DFT results

O at the asymmetric 61.9° grain boundary (1 -5 5)/(-7 -1 1) (Σ17) in bcc Mo, energetically lowest configuration sampled, 5.64 solute atoms per square nanometre by LAK + Landauer transport (remark: the same calculation in r2SCAN missed its lab check on pure metals' clean boundaries; a lower structure may exist) → segregation-induced change in GB specific resistance 0.437 fΩ m², area-specific resistance 1.46 fΩ m², R̄ (incident from (1 -5 5) grain) 61.9 %, R̄ (incident from (-7 -1 1) grain) 64.1 %, ballistic Landauer conductance per unit area 0.4309 ×10¹⁵ S/m²
C in the Σ = 5 (210) symmetric tilt boundary of fcc Cu, tilt axis [001], interstitial solute, 7.0×10¹⁴ atoms/cm² by LAK + Landauer transport (remark: the same calculation in r2SCAN missed its lab check on pure metals' clean boundaries) → segregation-induced change in GB specific resistance 0.518 fΩ m², area-specific resistance 0.664 fΩ m², average electron reflection coefficient 43.4 %, ballistic Landauer conductance per unit area 0.6532 ×10¹⁵ S/m²